According to HSE06, neutral v_{O} (2-fold site) in CsFeS2O8 (P-3) (36-site supercell) (remark: not the ground state) has a calculated largest energy gap near the Fermi level of 2.614 eV, a calculated electronic gap between occupied and empty levels of 2.614 eV, a net spin magnetisation per cell of 15 μ_B and a largest on-site spin moment of 4.196 μ_B.
At the LDA level, a (0001) film of intermetallic Ti2VMo2 (thickness ≈ 14 Å, indices referred to the ordered cell) shows a workfunction of 3.78 eV.
At the vdW-DF2 level, the (10-10) surface of intermetallic ZrRhGa (P-62m) (film thickness 12.5 Å) shows a workfunction of 4.35 eV.
According to HSE06+D3, a sheet of GaSF (Pnnm) (4L) has a calculated E_g (direct) of 4.779 eV.
According to rVV10, a sheet of lead bismuth sulfide PbBi2S4 (R-3m) (layer count 1) has an IP of 6.57 eV.
At the HISS+SOC level, the (110) surface of thallium zirconium telluride Tl4ZrTe4 (C2/m) (film thickness 4.0 Å) shows a calculated E_g (direct) of 1.287 eV.
At the HSE06 level, Ge substituting for As (site 1 of 2) in Ga2Al2As3Sb (Cmm2) (1 in 12) (remark: doubtful) shows a substitutional energy of 1.83 eV.
According to HSE12s, Ga_{Zn} in copper zinc tin oxide Cu2ZnSnO4 (Pmm2) (1 out of 4) has a net spin magnetisation per cell of 3.001 μ_B and a largest on-site spin moment of 0.789 μ_B.
According to PBEsol, intermetallic Au5Ag6Ga (Immm) has a volume per atom of 16.7 Å³ per atom.
According to HSE06, the (010) surface of copper iodide Cu2I3 (Cc) (film thickness 18.4 Å) has an average DOS within approximately ±0.2 eV of the Fermi level of 0.738 states/eV per atom.
According to HSEsol, neutral N_{i} in intermetallic Ti5Ru4Cu (P4/m) (30-site supercell) has an average DOS within approximately ±0.4 eV of the Fermi level of 0.385 states/eV per atom.
According to PBEsol, the (101) surface of barium yttrium cobalt phosphide BaYCo4P4 (P4/mmm) (film thickness 7.0 Å) has a surface formation energy of 1.40 J m-2.
At the r²SCAN level, the (10-10) surface of intermetallic Rh5Co (P-3m1) (film thickness 4.6 Å) shows an average DOS within approximately ±0.2 eV of the Fermi level of 1.218 states/eV per atom, an electron spin polarization in an energy window around E_F of -13.54 % and a largest on-site spin moment of 2.240 μ_B.
At the HSE06 level, the cobalt chromium sulfide Co2CrS4 (P-42m) (remark: doubtful) shows a calculated electronic band gap of 0.59 eV.
According to HSE06, intermetallic TaNbCu3Al3 (P4mm) has an average DOS within approximately ±0.4 eV of the Fermi level of 0.402 states/eV per atom.
At the r2SCAN+SOC level, the (11-20) surface of intermetallic In2CuAu3Sn3 (P3m1) (film thickness 9.2 Å) (remark: doubtful: it includes the strain energy of another functional's geometry) shows a surface formation energy of 0.56 J m-2.
According to HSE06, neutral v_{Te} in yttrium tin telluride Y5SnTe4 (I4/m) (supercell size: 30 atoms, reference: pure elements) (remark: doubtful: it includes the strain energy of another functional's geometry) has a ΔE_f of 3.94 eV.
According to PBEsol, the (11-20) surface of SrCuGe (P63/mmc) (8.3 Å film) has a calculated electronic band gap of 0.00 eV.
At the PET-OMat-S (machine-learned potential) level, a neutral N vacancy (site 2 of 7) in YSc5InN7 (R3m) (42-atom cell, from the pure elements) shows a ΔE_f of 3.56 eV.
At the PBEsol level, the (100) surface of Co3NiSiGe (Pmn21) (3.7 Å film) shows a workfunction of 4.78 eV.
According to r²SCAN, Sn substituting for Ir in Cr3Ir (Pm-3n) (12.5% Sn) has an average DOS within approximately ±0.4 eV of the Fermi level of 1.196 states/eV per atom.
At the r2SCAN-L level, the vanadium tungsten boride VW3B8 (P6/mmm) (remark: doubtful: it includes the strain energy of another functional's geometry) shows an enthalpy of formation of -0.18 eV atom⁻¹.
According to r²SCAN, neutral v_{O} (site 1 of 3) in magnesium zinc oxide Mg5ZnO6 (P-3m1) (48-site supercell) has an average outward relaxation of the first-neighbor shell around the defect of 0.012 angstrom and a maximum displacement of a host atom from its unrelaxed position of 0.013 angstrom.
At the r²SCAN level, the (101) surface of intermetallic Sc4ZrRu5 (P4/mmm) (film thickness 12.5 Å) shows an average DOS within approximately ±0.2 eV of the Fermi level of 0.767 states/eV per atom.